r2SCAN with semicore states run on amorphous In-Zn oxide (In:Zn = 1:2), O atom (bonded to 2 In and 3 Zn at 2.07 to 2.60 Å), defect-free, quenched sample 1 (remark: such values missed their lab check; a learned potential made the glass) finished: C_Q (e²qQ/h) of ¹⁷O = -2.63 MHz
r2SCAN with half a core hole run on a-InGaZnO₄ (cooling rate 270 K/ps), O atom (neighbours In at 2.06 Å (which has 5 O), In at 2.06 Å (5 O), In at 2.10 Å (5 O); 3.3 Å from the defect) at an O vacancy (charge 0; the missing O was bonded to 2 In and 1 Ga; nearest metals Ga at 1.6 Å, In at 1.7 Å, In at 2.5 Å, In at 3.5 Å and In at 3.5 Å), smeared by 1 eV, energy axis anchored to the peak position measured for ZnO (remark: such values missed their lab check; a learned potential made the glass) finished: E_onset (O K-edge, σ = 0.25 Mb) = 531.04 eV, spectral centroid Ec of the oxygen K-edge absorption in the range 528 to 548 eV = 538.79 eV, photon energy of the 1st of 4 absorption maxima at the oxygen K edge = 532.5 eV, O K-edge absorption peak energy (2nd of 4 peaks) = 536.3 eV, oxygen K-edge NEXAFS peak position (3rd peak out of 4) = 538.2 eV, X-ray absorption peak energy Ep (O K edge, 4th of 4 peaks) = 544.2 eV
PBE0-D3(BJ)/SMD//B3LYP-D4 run on cleavage of the Si-N bond in Si(NH₂)F₂-N(SiH₃)₂ (a Si3N4 model cluster) by aqueous F⁻, 1 M etchant, 3 more waters treated explicitly, associative channel (remark: this method missed its lab check; the change with temperature is unreliable; probably overstates the barrier, as another protonated group would leave first; ωB97M-V's Si-N barriers are far below those from measured etch rates) finished: log10 of the per-bond transition state theory rate in s⁻¹ at 80 °C in 1 M etchant = 3.1
ωB97M-V/C-PCM//B3LYP-D4 run on Si–O bond-breaking reaction in the etching of SiO₂ by aqueous OH⁻ with N(CH₃)₄⁺, modeled by the SiF₃-OSiH₃ cluster, 3 extra explicit H2O, [preassociated etchant] = 1 M, associative mechanism (remark: this method missed its lab check) finished: TS4 Gibbs energy ΔG referenced to the separate reactants at 25 °C (Si–O bond rupture) = -31.6 kJ mol⁻¹, relative free energy of the product complex (PC) at 25 °C, with the sum of the isolated reactants set to zero = -86.5 kJ mol⁻¹
ωB97M-V/SMD//B3LYP-D4 with no outer waters run on aqueous conversion of [Fe(C3H2O4)(H2O)4] (octahedral, quintet, ligand bound by 2 carboxyl O) to [Fe(C3H2O4)(H2O)3] (trigonal bipyramidal, quintet, ligand bound by 2 carboxyl O), balanced by liquid water; ligand, in any protonation state: malonate (remark: not checked against measurements) finished: standard free energy change ΔG° at 25 °C = 8.9 kJ mol⁻¹
transition-state theory on rev-vdW-DF2//r2SCAN+rVV10 run on methylated amorphous SiO2 (a model of SiOCH), with 2.8 Si-CH3 and 1.4 OH per nm², MoCl5 adsorbed, 1.45 nm² cell, gas at 10 Pa (remark: not checked against measurements; one patch of a glass that a learned potential made; the slab may have a lower form) finished: common logarithm of the fraction of sites occupied by the intact molecule at equilibrium at 250 °C, disregarding reactions = -8.2
r2SCAN+rVV10 run on polar orthorhombic HfO₂ (space group 29) with cation-site Ba at 3.12% and compensating O vacancies on 1.56% of the O sublattice, zero external stress, random alloy modelled by one Hf₃₁BaO₆₃ SQS finished: average Born effective charge of Ba = 2.86 e, average Born effective charge of Hf = 5.18 e, average Born effective charge of O = -2.60 e
r2SCAN-D4//ωB97X-D3(BJ) run on gaseous ZnEt2, name: diethylzinc (DEZ) (remark: this method's mean absolute error is over its lab check's limit) finished: ionisation energy (vertical) = 8.28 eV
rev-vdW-DF2 on r2SCAN+rVV10 geometries run on amorphous SiO₂ containing one OH for every six silicon atoms (simulated as Si₃₆O₇₅H₆), reaction Si-OH + HF → Si-F + H2O of one molecule with one Si-OH bond, one representative site: d(Si–O) = 1.61 Å, ∠Si–O–H = 124°, attacked Si neighbors 4 O, leaving O neighbors 1 H + 1 Si (remark: not checked against measurements; the glass is a bond-switching model) finished: reactant complex energy with respect to the isolated molecule and the empty glass = -0.56 eV
ωB97M-V//ωB97X-D3(BJ) run on the gas-phase dissociative electron attachment e⁻ + ZrFCl3 → ZrFCl2⁻ + Cl (remark: not checked against measurements; a ground state's spin is unsure) finished: thermodynamic threshold energy at 0 K = 3.61 eV
transition-state theory on rev-vdW-DF2//r2SCAN+rVV10 run on clean Ru(0001), reaction [C4H9S]* + AlMe3 → Me* + [C4H9S]AlMe2 (AlMe3 = trimethylaluminium) at a full inhibitor layer of butanethiol (bound by BuSH → C4H9S* + ½ H2; 5.7 per nm²), 10 Pa gas pressure, 1.57 nm² cell (remark: not checked against measurements; with estimated vibrations) finished: Arrhenius desorption energy E_des of the gaseous product, T = 250 °C = 0.76 eV, lg(k_des/s⁻¹) for gaseous product desorption, T = 250 °C = 13.0
r2SCAN ΔSCF run on a-InZnO (In:Zn = 1:1), O atom (of those within 4 Å) whose 1s level changes most at an O vacancy holding one H (charge +1) (remark: not checked against measurements; a learned potential made the glass; without the cell's charged background, about 0.2 eV higher per unit of positive charge; some sites include a lasting rearrangement of the glass) finished: average O 1s binding energy shift of 12 sites with respect to the O average in the defect-free film = 0.04 eV, minimum ΔEB(O 1s) over 12 sites, referenced to the mean for O in the defect-free film = -0.44 eV, O 1s chemical shift with respect to the average O 1s binding energy in the defect-free film, highest of 12 sites = 0.32 eV, O 1s core-level shift (CLS) from the mean O 1s binding energy of the defect-free film, averaged over the 4 sites with 2 In and 2 Zn nearest neighbours = 0.07 eV, O 1s core-level shift (CLS) from the mean O 1s binding energy of the defect-free film, averaged over the 4 sites with 3 In and 1 Zn nearest neighbours = 0.19 eV
ωB97M-V//PBE0-D3(BJ) run on gas-phase reaction TiCp(OMe)3 → TiCp(OMe)2 + OMe (remark: not checked against measurements; unsure, as CCSD(T) disagrees) finished: bond dissociation energy at 298 K (as an enthalpy) = 325.5 kJ mol⁻¹, free energy change ΔG for the reaction at 298 K, 1 bar = 274 kJ mol⁻¹, free energy change ΔG for the reaction at 500 K, 1 bar = 238 kJ mol⁻¹, free energy change ΔG for the reaction at 700 K, 1 bar = 202 kJ mol⁻¹
r²SCAN run on H on O's site in a stack of amorphous SiO2 between TiN(001) electrodes with 1.7 more O per nm², 2.0 Å from the electrode's outer plane at interface 1, at a site bonded to 2 Si + 1 Ti, 8.6×10¹³ per cm² (remark: one site in one model; not checked against measurements) finished: E_form (EF = electrode Fermi level, μ referenced to molecular H₂ and O₂) = 5.23 eV
ωB97M-V without VV10//ωB97X-D3(BJ) run on gaseous ZnEt(NHMe), name: ethyl(methylamido)zinc (remark: not checked against measurements) finished: α_iso (static, electronic) = 11.0 Å^3
harmonic transition-state theory on r2SCAN+rVV10//rev-vdW-DF2 run on Pt(CH₃)(ad) + H(ad) → Pt(ad) + CH₄(ad) on PtSi(011) (Si termination, b < a < c) (remark: the same calculation in rev-vdW-DF2 missed its lab check on barriers; the saddle is only one stage's, and another may be higher; DFT didn't follow the whole path) finished: common logarithm of the rate constant of the forward reaction in s⁻¹ per site, at 200 °C and unit coverages = 3.7, common logarithm of the rate constant of the forward reaction in s⁻¹ per site, at 300 °C and unit coverages = 5.4, common logarithm of the rate constant of the forward reaction in s⁻¹ per site, at 400 °C and unit coverages = 6.7, log10 of the site-normalized backward rate constant in s⁻¹ at unit coverages, 300 °C = 11.1
HSE run on wurtzite GaN in P63mc, N on Ga's site, charge +3, spin 1/2, about Cs symmetry, nucleus: Ga with 4 N at 1.93 to 1.97 Å, 4.96 Å from the atom with the most spin (remark: rough, as it's sensitive to the k-mesh; the isotropic part lacks core polarization) finished: principal value of A(⁶⁹Ga) closest to zero = -3.20 MHz, gallium-69 hyperfine parameter along the principal axis of second-strongest coupling = -4.31 MHz, ⁶⁹Ga A-tensor eigenvalue of largest magnitude = -4.33 MHz
transition-state theory on HSE06-D3(BJ)//r2SCAN+rVV10 run on clean Si(001)-2×1, reaction PH3(g) → PH2* + H* (dissociative adsorption) at the two atoms of one dimer (bare Ge and bare Ge), 2.36 nm² cell (remark: r2SCAN+rVV10 missed its lab check on barriers; the adsorbed state is at another site) finished: log10 of the rate constant in s⁻¹ from the adsorbed state at 400 °C = 4.1, log10 of the rate constant in s⁻¹ from the adsorbed state at 600 °C = 6.1, log10 of the rate constant in s⁻¹ from the adsorbed state at 800 °C = 7.3, log10 of the rate constant in s⁻¹ from the adsorbed state at 1000 °C = 8.1
r2SCAN ΔSCF on HSE06 geometries run on a-Al₂O₃/a-InGaZn₄O₇ stack, Zn atom (bonded to 3 O at 1.98 to 2.12 Å and 1 C at 2.00 Å; bonded to the added C; 3.6 Å into the amorphous InGaZn4O7 from the interface) at C on O's site with added H (charge -1; 1.6 Å into the amorphous InGaZn4O7 from the interface) in a stack (remark: atoms' shifts narrowly missed their lab check; one small model of the interface; a lower structure may be missing) finished: zinc 2p binding energy minus its average over the interior of the amorphous InGaZn₄O₇ lacking the defect = -0.73 eV
scalar-relativistic r2SCAN run on Cr + Rb system (two neutral atoms in free space), lowest state found, head-on (180° c.m. scattering), c.m. energies (remark: not checked against measurements) finished: turning-point distance for a collision energy of 1 eV = 2.266 angstrom, turning-point distance for a collision energy of 3 eV = 1.968 angstrom, turning-point distance for a collision energy of 10 eV = 1.635 angstrom, turning-point distance for a collision energy of 30 eV = 1.346 angstrom, turning-point distance for a collision energy of 100 eV = 1.048 angstrom, turning-point distance for a collision energy of 300 eV = 0.808 angstrom
r²SCAN run on asymmetric coincidence-site-lattice boundary Σ23 (5 -14 3)/(-5 -13 6) in bcc Mo, misoriented by 40.5°, with interstitial C, site no. 17 of 82 in order of increasing energy from a machine-learning potential, 0.66 solutes per nm² (remark: not checked against measurements) finished: impurity segregation energy from the most stable site in the molybdenum bulk (negative if the impurity is bound) = -1.49 eV
scalar-relativistic r2SCAN run on Kr + Rh system (two neutral atoms in free space), lowest state found, repulsive part of V(R), classical collision of moving Rh with stationary Kr, lab-frame projectile energy (remark: not checked against measurements) finished: Sn at 223 eV = 510 eV Å², Sn at 668 eV = 990 eV Å², Sn at 2228 eV = 1840 eV Å², Sn at 6684 eV = 2870 eV Å²
transition-state theory on ωB97M-V//r2SCAN+rVV10 run on amorphous Al₂O₃ surface with an F coverage of 7.2 nm⁻², ligand transfer F* + SiCl2(CH3)2 → Cl* + SiFCl(CH3)2, which hands Cl to a top Al atom (originally bonded to 2 O and 2 F), surface area of 1.11 nm² per cell (remark: r2SCAN+rVV10 missed its lab check on barriers; one patch of a glass that a learned potential made; the barrier may be largely the molecule's release from another site; the surface is metastable, as it has a lower form) finished: log10 of the rate of passing over the activation barrier in s⁻¹ per available site, gas reactant at 1 Torr, 150 °C = -1.3, log10 of the rate of passing over the activation barrier in s⁻¹ per available site, gas reactant at 1 Torr, 250 °C = -1.0, log10 of the rate of passing over the activation barrier in s⁻¹ per available site, gas reactant at 1 Torr, 350 °C = -0.9, log10 of the rate constant (s⁻¹) from the adsorbed state at 150 °C = 2.3, log10 of the rate constant (s⁻¹) from the adsorbed state at 250 °C = 4.1, log10 of the rate constant (s⁻¹) from the adsorbed state at 350 °C = 5.3
transition-state theory on rev-vdW-DF2//r2SCAN+rVV10 (no better than guessing on published processes) run on amorphous WO3 with 4.1 OH per nm² (a model of tungsten's native oxide) versus methylated amorphous SiO2 (a model of SiOCH), with 2.8 Si-CH3 and 1.4 OH per nm², initial uptake of bis(ethylcyclopentadienyl)ruthenium after the inhibitor bis(dimethylamino)dimethylsilane (100 Pa; a layer with a one-molecule gap in each cell wherever it stays, which leaves SiOCH with none), precursor at 10 Pa (remark: this method missed its lab check on sticking probabilities; first steps on ideal surfaces, not a film's selectivity; one patch of a glass that a learned potential made; the limits are for a further step that takes 1 s or no time; the slab may have a lower form; this approach missed its lab check on selectivity; uptake on SiOCH may be too high; uptake on oxidised W is rough) finished: lower end of the estimated range of log10 of the oxidised W versus SiOCH uptake-rate ratio at 150 °C = 1.1, log10(rox-W/r_SiOCH) upper bound (150 °C) = 4.1
r²SCAN run on Al substituting for Si at the coincidence interface of C54 TiSi2(001) with Si-terminated 3C-SiC(111), 1 solute atom/0.59 nm², supercell matching 3:7 surface cells, rotation θ = 10.7°, ε(SiC) = 1.6%, 1%, with a < b < c (remark: not checked against measurements; an idealized interface, with no sites tried inside the SiC; includes a transfer of charge that parted faces wouldn't have) finished: FS segregation energy on the SiC side of the fracture with respect to substitutional solute in bulk TiSi₂ (negative favors segregation) = -1.08 eV
r²SCAN run on gallium phosphide in F-43m, tensile loading in the [111] direction, uniaxial stress state finished: transverse strain ε_[1-10] under an applied tensile strain of 15% = -1.4 %, transverse strain ε_[1-10] under an applied tensile strain of 17.5% = -1.3 %
r2SCAN+SOC run on ZrCuSi2 in P4/nmm, r2SCAN structure finished: ballistic conductance per unit area across the (001) plane = 0.370 ×10¹⁵ S/m², ballistic conductance per unit area across the (100) plane = 0.540 ×10¹⁵ S/m², ballistic conductance per unit area across the (110) plane = 0.496 ×10¹⁵ S/m², ballistic conductance per unit area across the (101) plane = 0.531 ×10¹⁵ S/m², ballistic conductance per unit area across the (111) plane = 0.497 ×10¹⁵ S/m²
ωB97X-D3(BJ) run on gas-phase reaction Ru(C2H5)Cp(CO)2 + C6H5OH → Ru(OC6H5)(C2H5)(CO)2 + CpH, second reactant: a molecular model of a phenolic hydroxyl; surface modeled: an oxidised carbon mask, or a resist (remark: the new group bends back onto the metal, which a surface may not allow) finished: reaction entropy change ΔS at 298 K and a pressure of 1 bar = -3.7 J/(mol K), zero-point energy correction to the reaction enthalpy = -5.7 kJ mol⁻¹
a collision-limit estimate on ωB97M-V//PBE0-D3(BJ) run on gas-phase reaction Ta(NtBu)(OEt)3 → Ta(NtBu)(OEt)2 + OEt (remark: not checked against measurements) finished: log10 of an upper bound on the high-pressure rate constant in s⁻¹ at 200 °C = -30.1, log10 of an upper bound on the high-pressure rate constant in s⁻¹ at 300 °C = -21.1, log10 of an upper bound on the high-pressure rate constant in s⁻¹ at 400 °C = -14.8
r²SCAN run on amorphous In-Zn oxide (In:Zn = 5:1), Zn atom (bonded to 4 O; 3.54 Å from the defect) at interstitial H (charge +1; as a hydroxyl; nearest metals Zn at 2.6 Å, In at 2.7 Å, Zn at 2.8 Å, In at 2.9 Å and In at 3.2 Å) (remark: such values missed their lab check; a learned potential made the glass; the sign means little, as η is near 1) finished: ⁶⁷Zn quadrupolar coupling constant C_Q = 10.2 MHz, EFG asymmetry parameter η = 0.94
RPBE//r2SCAN+rVV10 run on bulk Ga₂O₃ crystal in C2/m, etch reaction 1/2 Ga2O3(s) + 3 HCl(g) + PMe3(g) → GaCl3(PMe3)(g) + 1.5 H2O(g) (remark: only r2SCAN+rVV10 has a lab check's verdict) finished: overall reaction energy, normalised to the number of atoms removed = -2.18 eV
HSE06 on r2SCAN geometries run on amorphous indium gallium zinc oxide with an atomic ratio of In:Ga:Zn = 3:2:1, Zn atom (bonded to 5 O; 3.62 Å from the defect) at interstitial H (charge -1; as H on metal; nearest metals In at 1.9 Å, In at 2.0 Å, Ga at 2.8 Å, Ga at 3.0 Å and In at 3.5 Å) (remark: such values missed their lab check; a learned potential made the glass; the structure isn't a minimum in HSE06; usually not the lowest form at this charge) finished: ⁶⁷Zn quadrupolar coupling constant C_Q = 24.6 MHz